With TM, we obtain for Mg6Si3Ge (Amm2) a mean density of states in a window of roughly ±0.4 eV centred on EF of 0.282 states/eV per atom and an energy of mixing ΔE_mix (reference states: Mg3Si2 and Mg3Ge2, both in space group P4/mbm) of 0.068 meV per atom.